{"formula": "trigonal Na2Ba3O4", "sg": "P-3m1, no. 164", "xc": "G₀W₀@r2SCAN", "calculated Eg^QP (G₀W₀) [eV]": 4.69}
{"formula": "cubic NbNi6Be", "sg": "Pm-3m, no. 221", "xc": "r²SCAN", "shear modulus G [GPa]": 100, "Young's modulus (Y) [GPa]": 259}
{"formula": "monoclinic Tl2CuVSe4", "sg": "C2, no. 5", "xc": "r²SCAN", "electronic contribution to the dielectric constant from r2SCAN": 9.34}
{"formula": "trigonal NaLiSc2Te4", "sg": "P3m1, no. 156", "xc": "r2SCAN+rVV10", "density [g/cc]": 4.83, "energy of cohesion [eV/atom]": 4.05}